Computed values

Task: estimate the r²SCAN on r²SCAN+rVV10 geometries result for a substrate-free ZrO₂ film with a thickness of 3 cation layers, cut parallel to the (001) plane of the polar Pca21 crystal (polar axis along c, clean surfaces) (remark: not checked against measurements).
Answer: bulk energy difference ΔE, parent phase minus monoclinic (P21/c) phase 50.0 meV per cation

Task: estimate the PBEsol result for polar Pca2₁ Hf₀.₅Zr₀.₅O₂ with cation-site fractions of 12.5% Y and 6.25% Mo (σ = 0, Hf₁₃Zr₁₃Y₄Mo₂O₆₄ SQS (one configuration), lowest path found for P reversal of 32 f.u., no constraint on the path) (remark: not checked against measurements; the saddle is unconfirmed).
Answer: ΔE_sw (switching barrier) 18.9 meV per formula unit

Task: estimate the r²SCAN on HSE06 geometries result for a complex of substitutional Mg on the Al site and substitutional Mg on the Al site in alpha-aluminum oxide in R3̄c (charge +1, spin 3/2, about C1 symmetry, nucleus: Mg with 6 O at 1.94 to 2.18 Å, part of the defect, 1.99 Å from the atom with the most spin) (remark: the ground state is unsure).
Answer: C_Q(²⁵Mg) 9.76 MHz and ∫(ρ↑ − ρ↓) dV over the atom's Voronoi cell 0.002 electrons

Task: estimate the PBEsol result for SrTiO₃ in the perovskite structure with 1 Ba and 1 Zr substituting for Sr and Ti, respectively, per 8 f.u. (one quasi-random cell, stress-free, space group R3, pseudocubic axes a ≤ b ≤ c) (remark: not checked against measurements; the cell is polar, so this may be a frozen ferroelectric's response; omits the quantum motion that keeps real SrTiO3 non-polar; includes local shifts around the defects).
Answer: ionic polarization P_ion (nominal charges) 18.7 μC cm⁻²

Q: What does RPBE give for a single W adatom on one pseudomorphic layer of Rh grown on Ir(111) (remark: the same calculation in r2SCAN+rVV10 missed its lab check on metal adatoms; the added element's arrangement is assumed)?
A: The energy change on adsorbing an isolated atom on the surface (negative if bound) is -5.762 eV.

Task: estimate the BEEF-vdW on rev-vdW-DF2 geometries result for an ordered monolayer of the phosphonic acid C4H11O3P (R-PO(OH)2 → RPO3H* + H*, R = butyl, H* on a surface anion) on bare rutile GeO2(110) (3.74 molecules per nm², 2 per cell) (remark: this kind of calculation missed its lab check; sensitive to the slab's thickness; such changes were mostly too negative; a proton has passed between the heads, so the equation gives their average form).
Answer: work function change upon coating (vacuum level shift, no band bending) -2.16 eV

Q: What does r²SCAN+rVV10//rev-vdW-DF2 give for Mo(C₆H₆)₂* → Mo(C₆H₆)* + C₆H₆* on tetragonal MoSi₂(112) (Si-terminated) with 19.4 Mo/nm² preadsorbed (1.65 nm² surface supercell) (remark: the same calculation in rev-vdW-DF2 missed its lab check on clean surfaces' barriers; the surface itself rearranges; an adsorbed state may be short-lived; the barrier may be far too high, as the path may not begin at the reactant's lowest pose; only an estimate, as no saddle converged)?
A: The forward activation barrier from the adsorbed reactant is 1.92 eV.

Task: estimate the ωB97M-V//ωB97X-D3(BJ) result for the gas-phase dissociation Mn(OH)(hfac)⁻ → Mn(OH) + hfac⁻ (hfac: hexafluoroacetylacetonato) (remark: not checked against measurements; spin-contaminated).
Answer: dissociation energy D_0 2.76 eV

Task: estimate the PBEsol result for Al substituting for N in a stack of amorphous ZrO₂ sandwiched between TiN(001) electrodes, with 5.2 nm⁻² of excess O (1.8 Å from the outermost electrode plane at interface 1, site bonded to 5 Ti, 8.6×10¹³ cm⁻²) (remark: one site in one model; the defect moves or rebonds away from this site; includes another atom's leaving its site; includes a wider rearrangement of the stack; only its sign was checked against measurements).
Answer: change in the barrier to electrons at the gate electrode (positive when the effective work function goes up) -0.71 eV

Q: What does r²SCAN+rVV10 give for a ferroelectric o-phase (Pca21) ZrO₂ (111) layer between two grounded Ru (0001) contacts (6 cation planes thick, hcp Ru strained to fit the film, abrupt single-domain model, polarization counted from cubic fluorite, with 1/2 O removed and 1/2 N added for each outermost cation at its top interface, polarized away from the top interface, planes counted from the interface that the polarization points away from) (remark: not checked against measurements)?
A: The out-of-plane polar displacement of cations relative to anions in cation layer 2 is 0.18 Å, the out-of-plane polar displacement of cations relative to anions in cation layer 3 is 0.19 Å, the out-of-plane polar displacement of cations relative to anions in cation layer 4 is 0.19 Å, the out-of-plane polar displacement of cations relative to anions in cation layer 5 is 0.19 Å and the out-of-plane polar displacement of cations relative to anions in cation layer 6 is 0.24 Å.

Q: What does ωB97M-V/SMD//B3LYP-D4 with 12 explicit outer waters give for the aqueous half-reaction [VO2F(OH)]⁻ + H2O + e⁻ ⇌ [VOF(OH)3]²⁻ (remark: the method's mean absolute error on like measurements is 0.19 V)?
A: The standard redox potential (vs. SHE) is 0.26 V.

Q: What does LAK on r²SCAN geometries give for an O atom (bonded to 1 Ga and 3 Zn at 1.88 to 2.09 Å) in amorphous Ga-Zn oxide (Ga:Zn = 1:1) (defect-free, quenched sample 6) (remark: such values missed their lab check; a learned potential made the glass)?
A: The C_Q(¹⁷O) is -2.58 MHz.

Q: What does r²SCAN with HSE06 band edges give for substitutional Ag on the Ga site in luzonite Ga₀.₇₅Al₀.₂₅As in P4̄3m (ordered alloy, elemental reference states for all atomic chemical potentials) (remark: not checked against measurements)?
A: The ΔH_f (E_F = E_VBM + E_g/2) is 2.27 eV and the most stable charge state with the Fermi level at midgap is -2 e.

Task: estimate the ωB97M-V/SMD//B3LYP-D4 result for the aqueous reaction HF + Si(OH)3(SiH(SiH3)2) → SiF(OH)3 + SiH2(SiH3)2 (undissociated molecules at 1 mol/L in pure water, no explicit solvent) (remark: checked against only a few measurements; the continuum hydrates HF too weakly).
Answer: free energy of reaction ΔG_r (T = 25 °C) -154.5 kJ/mol and reaction electronic energy -140.6 kJ/mol

Q: What does r²SCAN+rVV10 give for the etch step *TiF + *O + HF(g) + H2O(g) → *TiF-F + *O-H + H2O(g), where F is shared with Ti (HF splitting its H-F bond over TiF and O, with H2O as the proton's relay) on fluorinated anatase TiO2(101), with 5.2 terminal F and 5.2 bridging F per nm² (at a site with one Ti that starts bonded to O at 1.86, O at 1.93, O at 1.93, O at 1.96, O at 2.00 and F at 1.98 Å, 1.16 nm² cell) (remark: the saddle covers only a later part of the step)?
A: The zero-point correction to the activation barrier (from the start of the path) is -0.07 eV and the ΔZPE (separated reactants → TS) is 0.16 eV.

Q: What does RPBE on r²SCAN+rVV10 geometries give for a shorted capacitor of polar (Pca21) Hf0.5Zr0.5O2 (001) between W(110) electrodes (8 cation planes thick, ordered alloy, bcc W strained to fit the film, abrupt single-domain model, polarization counted from cubic fluorite, with Ti in place of all the outermost cations at its top interface, polarized away from the top interface) (remark: not checked against measurements)?
A: The top-interface n-type SBH change from its stoichiometric value is 0.26 eV.

Task: estimate the r²SCAN ΔSCF on r²SCAN+rVV10 geometries result for a Zr atom (in C9H17N2Zr; bonded to 2 N and 5 C, and to O of the surface) of the adsorbed product of the step O-H* + ZrCp(NMe2)3 → O-Zr(C5H5)(NMe2)2* + HNMe2 on bixbyite-phase In₂O₃(111) after hydroxylation, with 3.4 OH/nm² in bridging positions (surface coverage 0.56 nm⁻²) (remark: its lab check passed, but had no case like this; its calibration, in a metal, may not carry over; the product may have lower forms; less sure for a transition metal in a compound).
Answer: Zr 3d5/2 core ionization energy (relative to the vacuum level of the surface with no adsorbate, calibrated using one experimental peak) 185.44 eV

Q: What does rev-vdW-DF2 give for SiHCl₂ adsorbed on Ru/Si-terminated CsCl-type RuSi(110) precovered with 14.4 Si per nm² (0.97 nm² surface supercell)?
A: The net Bader charge of the adsorbate is -0.24 e, the change in surface work function after adsorption is 0.47 eV and the highest adsorbate normal-mode frequency (harmonic approximation) is 2134 cm^-1.

Q: What does PBEsol give for the band of the C-H stretch of CH3 bonded to N (the lower in wavenumber of 2 such; one mode per cell) at the reacting site after the step Hf(NEtMe)4 → Hf(NEtMe)3* + NEtMe* on clean germanium (100) surface with p(2×2) dimer buckling (1.3 nm² supercell) (remark: not checked against measurements; another conformer than in r2SCAN+rVV10; the product may have lower forms; rough, from few k-points)?
A: The sum of the two in-plane components of the infrared intensity per cell is 72 km/mol.

Task: estimate the HSE06 result for germanium on the gallium site near the interface of a-HfO₂ on a-InGa₃Zn₂O₈ (0.6 Å from interface 2 in a-InGa₃Zn₂O₈, coordinated by 4 O) (remark: one site in one model; shallow levels aren't counted; includes a wider rearrangement of the stack).
Answer: Fermi-level-independent charge state in the band gap of amorphous InGa₃Zn₂O₈ 1 e

Q: What does r²SCAN+rVV10 give for a single Sn adatom on Si(100)-(2×1), with one H on each dimer atom (unreacted with the surface) (remark: this method missed its lab check; the intact adatom is only metastable)?
A: The E_bind vs. free atom (> 0 if bound) is 1.04 eV.

Q: What does r²SCAN+rVV10 give for polar o-Hf₀.₅Zr₀.₅O₂ with 6.25% of the cations replaced by Ca and 3.12% of the O sites left vacant as compensation (on a (001) polar-phase template at +2% epitaxial strain, in its own energetically favored orientation, one Hf₁₅Zr₁₅Ca₂O₆₂ quasirandom configuration)?
A: The cell volume per cation is 34.45 Å^3 and the in-plane film stress, averaged over the two in-plane directions (tensile > 0) is 4.9 GPa.

Task: estimate the r²SCAN+rVV10 result for the TiN/Al₀.₆₇Sc₀.₃₃N/TiN stack in short circuit ((0001)-oriented wurtzite film, Ti-terminated (111) electrodes) (8 cation planes thick, ordered alloy with zigzag chains of the rarer cation, rock-salt TiN strained to fit the film, abrupt single-domain model, with Hf in place of all the outermost cations at its top interface, polarized toward the top interface) (remark: not checked against measurements; the electrode is strained by up to 5.6%).
Answer: out-of-plane polarisation at the film centre normalised to the bulk value 101 %

Task: estimate the transition-state theory on HSE06-D3(BJ)//r²SCAN+rVV10 with a CCSD(T) cluster correction result for the reaction O-Si(OEt)3* + H2 → O-SiH(OEt)2* + EtOH (co-reactant's ligand exchange; following O-H* + Si(OEt)4 → O-Si(OEt)3* + EtOH; the grafted Si is bonded to one O of the surface) on α-cristobalite SiO2(101) with 4.9 single silanols per nm² (1.63 nm² cell) (remark: r2SCAN+rVV10 missed its lab check on barriers).
Answer: log10 of the pseudo-first-order rate constant (s⁻¹) for reaction of a free site with the gas at 1 Torr and 100 °C -27.4, log10 of the pseudo-first-order rate constant (s⁻¹) for reaction of a free site with the gas at 1 Torr and 200 °C -20.8, log10 of the pseudo-first-order rate constant (s⁻¹) for reaction of a free site with the gas at 1 Torr and 300 °C -16.5 and log10 of the pseudo-first-order rate constant (s⁻¹) for reaction of a free site with the gas at 1 Torr and 400 °C -13.4

Task: estimate the r2SCAN result for the Mo-O pair (Mo on Ru's site and interstitial O) in Ru in P63/mmc (96-site supercell, 2.78 Å apart, sharing 3 host neighbours, O beside 4 Ru).
Answer: excess relaxation volume of the pair over the two separated defects combined -0.2 Å^3, maximum displacement d_max of the host atoms 0.36 Å, net Bader charge of molybdenum 0.82 e, minimum Mo-Ru distance 2.63 Å, off-centre shift of molybdenum relative to its lattice site 0.03 Å and net Bader charge of oxygen -0.97 e

Q: What does G0W0@ωB97X-D3(BJ)//ωB97X-D3(BJ) give for gaseous MoCl4(OtBu) (name: (tert-butoxo)tetrachloromolybdenum) (remark: not checked against measurements)?
A: The ionization energy of occupied level 13, counted from the highest, degenerate levels grouped is 13.7 eV, the ionization energy of occupied level 14, counted from the highest, degenerate levels grouped is 13.9 eV, the ionization energy of occupied level 15, counted from the highest, degenerate levels grouped is 14.2 eV, the ionization energy of occupied level 16, counted from the highest, degenerate levels grouped is 14.3 eV, the ionization energy of occupied level 17, counted from the highest, degenerate levels grouped is 14.8 eV and the ionization energy of occupied level 18, counted from the highest, degenerate levels grouped is 15.3 eV.

Q: What does r²SCAN+rVV10 give for the reaction Zr-O + NH3 → Zr-NH2 + H-O of one molecule with one Zr-O bond in amorphous ZrSiO4 (at one 1.98 Å bond picked for a low transition state, with the attacked Zr bonded to 6 O, and the leaving O to 2 Zr at an angle of 103° to the bond) (remark: a learned potential made the glass)?
A: The computed zone-centre energy gap of the cell prior to the molecule's arrival is 4.21 eV and the computed band gap E_g of the simulation cell (Γ point, pre-reactive complex) is 4.18 eV.

Q: What does r²SCAN+rVV10 give for the band of the symmetric C-H stretch of CH3 bonded to Si (3 modes per cell) at the reacting site after the step SiMe3(NMe2) → SiMe3* + NMe2* on Mo(110), with half a layer of O in threefold hollows (2×1) (1.1 nm² cell) (remark: such values missed their lab check in r2SCAN+rVV10; the product may have lower forms)?
A: The harmonic freq. (intensity-weighted avg.) is 3010 cm^-1, the anharmonic wavenumber estimated from a Morse potential is 2880 cm^-1 and the harmonic frequency with H replaced by D is 2163 cm^-1.

Q: What does r2SCAN give for wz-AlN:Mg,Si with 8.33% Mg and 8.33% Si as percentages of all cation sites ((0001) film, +1% biaxial strain, Al₄₀Mg₄Si₄N₄₈ SQS cell, homogeneous polarization switching via the h-BN-like structure) (remark: the same calculation in r2SCAN+rVV10 missed its lab check; real films switch at far lower fields)?
A: The forward intrinsic coercive field (maximum-slope estimate from the switching path) is 34.8 MV/cm and the intrinsic coercive field from the maximum slope of the switching path, backward is 35.0 MV/cm.

Q: What does r2SCAN give for an O atom (bonded to 1 In and 2 Ga; 3.10 Å from the defect) at interstitial H (charge +1; as a hydroxyl; nearest metals Ga at 2.4 Å, In at 2.6 Å, Ga at 2.7 Å, Ga at 2.9 Å and Ga at 3.0 Å) in In-Ga-O in the amorphous phase (In:Ga at. ratio 1:5) (remark: such values missed their lab check; a learned potential made the glass)?
A: The C_Q(¹⁷O) is 5.82 MHz and the η_Q is 0.09.

Q: What does r2SCAN give for an O atom (bonded to 2 In and 1 Ga; 2.55 Å from the defect) at an O vacancy holding one H (charge -1; as H on metal; the missing O was bonded to 2 In and 1 Ga; nearest metals In at 1.8 Å, In at 1.8 Å, Ga at 2.1 Å, In at 3.1 Å and Ga at 3.2 Å) in amorphous multicomponent oxide with In, Ga and Zn cations in a mole ratio of 4:2:3 (remark: such values missed their lab check; a learned potential made the glass; it may ionize in a larger cell; metals trap two of the electrons, and in HSE06 such forms are almost never as stable as charge +1)?
A: The C_Q(¹⁷O) is 4.13 MHz and the η_Q is 0.45.

Task: estimate the B3LYP-D4/C-PCM result for the first intermediate in the aqueous cleavage of the Ge-O bond of Ge(OH)F2-OSiH3 (a cluster model of SiGe's oxide) by HF (3 further explicit waters, etchant at 1 mol/L, associative path; at this point: adduct).
Answer: Ge-O bond distance (bond to the leaving group) 1.792 Å